Simulation summary

Crystal & System & Method & Remark & Isotropic average of the static dielectric tensor & ε$_{a}$(0) & Static permittivity ε$_{b}$ & c-axis static κ \\
\hline
Lu-substituted rutile TiO$_{2}$ (16-f.u. supercell, 2 Lu_Ti, 1 oxygen vacancy) & most stable of the configurations considered, sp. gr. P1, a ≤ b (ideal rutile axes), single domain at 0 K, cell fixed at its stress-free shape and volume & r²SCAN+rVV10 with PBEsol's Born charges and ε∞ & this method missed its lab check; the rutile cell can't hold a distortion that may lower it; the cell is polar, so this may be a frozen ferroelectric's response; undoped rutile TiO2 comes out much too soft & 110 & 63.0 & 66.6 & 200 \\
TiO$_{2}$ in the rutile structure with O partially replaced by N and F (1 and 1, respectively, in 8 formula units) & lowest-energy configuration found, relaxed at zero stress, space group Cm, ideal rutile axes a ≤ b, single domain, clamped, 0 K & DFT-PBEsol & the same calculation in r2SCAN+rVV10 missed its lab check; the cell is polar, so this may be a frozen ferroelectric's response; undoped rutile TiO2 comes out much too soft & 154 & 113 & 113 & 237 \\